Computed values

optB88-vdW run on Zn2Al2Te5 [No. 164] finished: density of states within about 0.2 eV of the Fermi energy = 0.165 states/eV per atom